DFT results

formula, space group, case, method, remark, density of states within about 0.2 eV of the Fermi level [states/eV per atom]
As4S3Te3, C2/m, on the lattice of Sb4S3Te3, PBE+D3(BJ), doubtful, 0.118